Computed values

Q: What does RPBE//r²SCAN+rVV10 give for the etch step *In + *PH + HF(g) + HF(g) → *In-F + *PH-H + HF(g) (HF splitting its H-F bond over In and PH, with a second HF as the proton's relay) on InP(100)-(2×2), ending in P dimers with one H each (1.39 nm² cell) (remark: not checked against measurements)?
A: The ΔE‡ relative to the adsorbed state is 0.88 eV, the transition-state energy relative to the separated reactants is 0.35 eV and the activation energy of the reverse reaction, measured from an intermediate is 0.81 eV.

Q: What does transition-state theory on RPBE with r²SCAN+rVV10's prefactor give for Pt/Cu(111) (single adatom, B step, triangular microfacet) (remark: the same calculation in r2SCAN+rVV10 missed its lab check on barriers; the adatom is metastable, as it's lower once it enters or rearranges the surface)?
A: The hopping rate per path along the step edge, at its foot, at 25 °C is 13000 s⁻¹, the hopping rate per path along the step edge, at its foot, at 100 °C is 570000 s⁻¹, the hopping rate per path along the step edge, at its foot, at 250 °C is 4.1e+07 s⁻¹ and the hopping rate per path along the step edge, at its foot, at 400 °C is 4.5e+08 s⁻¹.

Task: estimate the DFT (PBEsol) result for a pseudomorphic Al film on Rh(100) (remark: the same calculation in r2SCAN+rVV10 missed its lab check on wetting).
Answer: energy cost per film atom of growing monolayer 1 from strain-free bulk metal (negative when wetting is favoured) -1.39 eV, incremental formation energy per atom of layer 2 vs. unstrained bulk metal -0.14 eV, incremental formation energy per atom of layer 3 vs. unstrained bulk metal 0.01 eV, surface energy change Δγ at 1 ML, with the film metal referenced to its bulk -3.12 J m⁻², monolayer binding energy per adatom, relative to atoms in vacuum, for the first ML (> 0 if bound) 5.20 eV and energy cost per atom of placing the first monolayer in the second layer, with the substrate's top layer above it -0.39 eV

Q: What does r2SCAN meta-GGA give for the recoil ejection of Ga(OH) from the surface of rearranged form of amorphous InGaZnO4 with OH (Ga(OH) launched as a whole along the outward normal, its Ga having 3 bonds to surface O and lying 2.48 Å below the outermost atom, 1.16 nm² surface cell, T = 0 K) (remark: not checked against measurements; a learned potential made the glass)?
A: The single-point removal energy of neutral Ga(OH) with no geometry optimization is 8.78 eV.

Q: What does ωB97M-V//ωB97X-D3(BJ) give for gaseous Ru(CO)(PF3)⁺ (cation of: carbonyl(trifluorophosphine)ruthenium)?
A: The ground-state 2S + 1 value is 2.

Task: estimate the r²SCAN-D4//ωB97X-D3(BJ) result for the gas-phase oxygen atom transfer (OAT) reaction of Co(CO)3 with N2O forming CoO(CO)3 and N2 (remark: the same calculation in ωB97M-V missed its lab check on activation energies; spin-contaminated).
Answer: transition-state enthalpy at 298 K (relative to the separated reactants, doublet path, step 1 of 2) 96.9 kJ/mol

Task: estimate the r²SCAN+rVV10 result for a free-standing (101) film of 3 cation layers cut from tetragonal (P42/nmc) HfO2 (indexed on a 3.6 × 3.6 × 5.2 Å cell, with 4 H2O taken up on each face per 45 Å² cell) (remark: this method missed its lab check; it may have no barrier to the lower form; only metastable).
Answer: surface energy (mean of both faces, relative to the crystal and free H2O at 0 K) -0.3 J m⁻² and ΔE per adsorbed H2O with respect to the clean film (negative when adsorption is favored) -1.281 eV

Q: What does r²SCAN+rVV10 give for the reaction MoO2Cl2 → MoO2Cl* + Cl* at a full inhibitor layer of aniline (bound by aniline → C6H6N* + ½ H2; 2.0 per nm²), less one molecule per cell, on pristine Co(0001) (1.47 nm² of surface per supercell) (remark: not checked against measurements; from a constrained structure, not a true saddle)?
A: The transition-state energy relative to the separated reactants is -2.52 eV and the ΔE‡ (from the adsorbed state) is 0.43 eV.

Task: estimate the HSE06//r²SCAN+rVV10 result for AlN(10-10), with one OH on each top Al and one H on each top N, after replacing 6.5 OH per nm² by Cl (0.93 nm² cell) (remark: the starting surface has a lower form).
Answer: shift of the vacuum level from the unmodified surface, relative to the potential deep in the slab 1.59 eV

Q: What does r²SCAN+rVV10 give for monoclinic HfO2, space group P21/c, with Ti substituted on 6.25% of the cation sublattice (in-plane lattice fixed to the polar phase's (111) plane at -1% biaxial strain, most stable orientation of this phase, one Hf30Ti2O64 special quasirandom structure) (remark: the monoclinic phase is strongly distorted)?
A: The average Z*_Born(Ti) is 5.23 e, the average Z*_Born(Hf) is 5.21 e and the average Z*_Born(O) is -2.60 e.

Q: What does r²SCAN+rVV10//rev-vdW-DF2 give for the reaction Al(CH3CH(CH2)CH3)3Cl* → Al(CH3CH(CH2)CH3)3* + Cl* on Al-terminated RuAl(100) (remark: this method puts whole depositions too far uphill)?
A: The reaction energy at infinite separation of the adsorbed species is 0.06 eV.

Task: estimate the ωB97M-V//ωB97X-D3(BJ) result for the gas-phase dissociative electron attachment e⁻ + InCpMe → InMe⁻ + Cp (remark: not checked against measurements).
Answer: thermochemical onset at 0 K 1.05 eV

Task: estimate the LAK result for beta-NbPd3 (r2SCAN-relaxed structure, c < a < b).
Answer: Sharvin conductance per unit area through the (111) plane 0.434 ×10¹⁵ S/m²

Task: estimate the r²SCAN+rVV10 result for HBr adsorbate on Si(111) with a complete Si–CH3 termination layer (molecularly adsorbed at 0.87 per nm²).
Answer: q_ads (Bader, net) -0.01 e and ΔE_vac on adsorption 0.28 eV

Q: What does transition-state theory on r²SCAN+rVV10 give for the reaction MoCl5 → MoCl4* + Cl* at a full inhibitor layer of ethanol (bound by EtOH + OH* → C2H5O* + H2O; 3.4 per nm²), less one molecule per cell, on amorphous MoO3 with 4.1 OH per nm² (a model of molybdenum's native oxide) (1.46 nm² cell, gas at 10 Pa) (remark: not checked against measurements; from a constrained structure, not a true saddle; one patch of a glass that a learned potential made; the product can fall back, so it assumes a further step that takes 1 s; the top may be a constrained point on the way into the layer; with estimated vibrations)?
A: The log10 of the net turnover frequency in s⁻¹ at 250 °C, neglecting competing reactions is 0.4, the log10 of the net turnover frequency in s⁻¹ at 400 °C, neglecting competing reactions is -2.5 and the log10 of the net turnover frequency in s⁻¹ at 550 °C, neglecting competing reactions is -4.6.

Task: estimate the PBEsol + Boltzmann transport result for tetragonal WSi2 (I4/mmm) (remark: the same calculation in r2SCAN missed its lab check).
Answer: ρph along the a axis at 673 K 33.7 μΩ·cm, phonon-limited electrical resistivity along c at 673 K 22.3 μΩ·cm and average electrical resistivity over crystal directions at 673 K, phonon scattering only 28.8 μΩ·cm

Task: estimate the transition-state theory with Eckart tunneling on r²SCAN-D4//ωB97X-D3(BJ) result for the gas-phase reaction Hf(CH3)2Cp2 + cyclo[OSiH2OSiH2] → Hf(OSiH2OSiH2(cyclo[CHCHCHCHCH]))(CH3)2Cp (second reactant: a molecular model of a siloxane ring of two Si; surface modeled: silica) (remark: not checked against measurements).
Answer: log₁₀ of the second-order rate constant (cm³ molecule⁻¹ s⁻¹) in the infinite-pressure limit at 100 °C -24.1, log₁₀ of the second-order rate constant (cm³ molecule⁻¹ s⁻¹) in the infinite-pressure limit at 200 °C -22.2, log₁₀ of the second-order rate constant (cm³ molecule⁻¹ s⁻¹) in the infinite-pressure limit at 300 °C -21.0 and log₁₀ of the second-order rate constant (cm³ molecule⁻¹ s⁻¹) in the infinite-pressure limit at 400 °C -20.1

Task: estimate the DFT (PBEsol) result for layered hexagonal (held flat) GaN with La on 16.7% of the cation sites (stress-free, one quasi-random Ga40La8N48 cell) (remark: not checked against measurements).
Answer: unit-cell dimension a 3.449 angstrom and c-axis lattice constant 4.971 angstrom

Q: What does DFT (PBEsol) give for an Au interstitial defect in HZO (#7) (chemically ordered alloy, most stable configuration on the diffusion path) (remark: depends on the cell's size; a rival form or path lies close; not checked against measurements)?
A: The lowest eigenvalue of the elastic dipole tensor in charge state +3, with the Fermi level at the VBM (positive for lattice expansion) is 21.4 eV, the middle principal elastic dipole moment at charge +3, Fermi level at VBM (sign convention: positive expands the crystal) is 24.0 eV and the P1 in the +3 charge state for EF = Ev (elastic dipole principal values ordered P1 ≥ P2 ≥ P3, positive for dilatation of the crystal) is 43.9 eV.

Q: What does HSE06 ΔSCF on r²SCAN geometries give for a Ga atom (neighbours O at 1.78, 1.87, 1.87 and 1.90 Å; nearest metal Ga at 2.81 Å) in amorphous InGaZnO_x (In/Ga/Zn molar ratio 1/1/2) (defect-free, melt-quenched sample 1) (remark: not checked against measurements; a learned potential made the glass)?
A: The ΔEB(Ga 2p) with respect to the pristine-film Ga average is -0.01 eV.

Task: estimate the HSE06 on r²SCAN geometries result for an In atom (neighbours O at 2.05, 2.09, 2.16, 2.32 and 2.39 Å; nearest metal Zn at 2.77 Å; 2.05 Å from the defect) at an O vacancy (charge +1; the missing O was bonded to 3 In and 1 Zn; nearest metals Zn at 1.9 Å, In at 2.1 Å, In at 2.6 Å, In at 2.6 Å and In at 3.2 Å) in amorphous InGaZnO_x (In/Ga/Zn molar ratio 2/1/3) (remark: a learned potential made the glass; it may ionize in a larger cell; this form is never the stable one in HSE06).
Answer: s contribution to the local spin moment in the PAW sphere 0.052 electrons, α minus β p-electron population in the atom's PAW sphere 0.067 electrons and net spin of d character in the atom's projector augmented-wave sphere 0.016 electrons

Task: estimate the DD-PBE0 result for N_O in amorphous In-Zn oxide (In:Zn = 1:3) (site: O, original first shell: 3 Zn at 1.95/2.00/2.03 Å + 1 In at 2.05 Å) (remark: a learned potential made the glass; not checked against measurements, and a related check on crystals missed; one site in one model).
Answer: (1-/1+) CTL below the CBM 1.05 eV and (1-/1+) CTL above the VBM 1.63 eV

Q: What does r2SCAN meta-GGA give for Al-doped Ge (Fd-3m, 3.4×10²⁰ cm⁻³, 0.781 at.% substitutional Al) (periodic charge-neutral doping, pristine r2SCAN lattice constants, SOC not included, using the L-valley conduction band edge) (remark: not checked against measurements)?
A: The Fermi level position below the valence band maximum is 0.210 eV and the EC − EF is 0.646 eV.

Task: estimate the TASK result for In_Al point defect close to the interface of amorphous Al2O3 on amorphous InGaZn4O7 (at a depth of 2.1 Å in amorphous Al2O3 from interface 1, 4-fold coordinated by O) (remark: one site in one model; shallow levels aren't counted).
Answer: stable charge state q for any EF in the a-InGaZn4O7 gap 0.00 e

Q: What does ωB97M-V//ωB97X-D3(BJ) give for gaseous ZrCp(NH2) (name: amido(cyclopentadienyl)zirconium) (remark: a ground state's spin is unsure)?
A: The Zr 5s weight in the excess-electron MO of the relaxed anion is 54 %, the Zr 4d weight in the excess-electron MO of the relaxed anion is 32 %, the weight of the relaxed anion's excess-electron orbital outside the span of the occupied free-atom shells is 12 % and the RMS radius of the excess-electron orbital in the relaxed anion is 2.7 angstrom.

Q: What does DFT (PBEsol) give for Bi segregated to the coincidence interface between Cu(111) and Ru(0001) (1 solute per 0.72 nm², 13:12 surface unit cell match, twist angle 16.1°, Ru strain -2.7% and -2.7%) (remark: the same calculation in r2SCAN missed its lab check; an idealized interface, with no sites tried inside the Ru; the conductor would break within itself first)?
A: The Δ(2γ_int) per solute atom in the Rice-Wang model, solute on the Cu fracture surface (negative = embrittling) is -2.21 eV.

Task: estimate the r²SCAN+rVV10 result for one Xe atom in organosilicate glass (SiCOH) with one methyl group to three Si (modelled as Si30C10O55H30) (at one cell's bottleneck, centred 2.05 Å from the nearest atom of the undisturbed glass, closest contact Xe to H 2.82 Å, at the transition state) (remark: the glass is a bond-switching model).
Answer: largest harmonic wavenumber of the guest species with the host immobilized 110 1/cm and harmonic vibrational frequency of the guest's 2nd highest mode with the glass atoms frozen 80 1/cm

Q: What does harmonic transition-state theory on r²SCAN+rVV10//rev-vdW-DF2 give for the H-elimination step SiH2N(C(CH3)(NCH3))(CH3)(ad) → SiHN(C(CH3)(NCH3))(CH3)(ad) + H(ad) on Rh(111) (remark: the same calculation in rev-vdW-DF2 missed its lab check on barriers; no saddle was found on the path; the slab's lower magnetic state isn't used; a reactant or product has no intact minimum)?
A: The common logarithm of the rate constant of the back reaction in s⁻¹ per site, at 300 °C and unit coverages is 12.1.

Q: What does r²SCAN+rVV10 give for Ge,Ti-codoped polar orthorhombic Hf0.5Zr0.5O2 (Pca2₁) with 3.12% Ge and 3.12% Ti on the cation sites (at zero stress, single quasirandom Hf15Zr15GeTiO64 supercell without domain walls, tensor axes: 1 long axis, 3 along P (P = 0 in fluorite)) (remark: not checked against measurements)?
A: The piezoelectric charge constant d33 is -2.6 pm/V, the piezoelectric charge constant d31 is -6.6 pm/V, the piezoelectric charge constant d32 is -2.5 pm/V, the piezoelectric charge constant d15 is -6.1 pm/V, the piezoelectric charge constant d24 is 9.3 pm/V and the d33,f with in-plane substrate clamping, along c is -4.90 pm/V.

Task: estimate the r2SCAN meta-GGA result for a Ga atom (with a share of the trapped electrons; neighbours O at 1.94, 2.01 and 2.05 Å; nearest metal In at 2.68 Å; 1.8 Å from the defect) at an O vacancy holding one H (charge -1; as H on metal; the missing O was bonded to 1 In and 2 Ga; nearest metals Ga at 1.8 Å, Ga at 1.8 Å, In at 2.1 Å, Ga at 3.6 Å and Ga at 3.6 Å) in amorphous InGaZnO_x (In/Ga/Zn molar ratio 2/3/1) (remark: not checked against measurements; a learned potential made the glass; it may ionize in a larger cell; metals trap two of the electrons, and in HSE06 such forms are almost never as stable as charge +1; without the cell's charged background, about 0.2 eV higher per unit of positive charge; with the core hole its sign may differ).
Answer: initial-state Ga 1s core-level binding energy shift relative to the Ga average in the defect-free film 0.10 eV and Ga 1s BE shift (initial state only, same atom, defective minus pristine) -0.32 eV

Task: estimate the rev-vdW-DF2 on r²SCAN+rVV10 geometries result for the reaction Si-Si + NH3 → Si-NH2 + H-Si of one molecule with one Si-Si bond in hydrogenated amorphous Si network (H12Si108) in which 10% of the atoms are H (3 typical bonds, averaged) (remark: barely checked against measurements; a learned potential made the glass; some cells of the glass have a lower form; probably about 0.2 eV too low, to judge by coupled cluster on molecules; many such bonds gave no path; at some sites a higher saddle may lie on the way).
Answer: ETS (vs. free gas + empty glass) 3.38 eV

Task: estimate the DD-RSH-CAM result for an Ar interstitial defect in alpha-silicon nitride (remark: the carriers may be the host's own; a lower state may be missing; this method missed its lab check).
Answer: upper limit of the stable charge-state range 0.00 e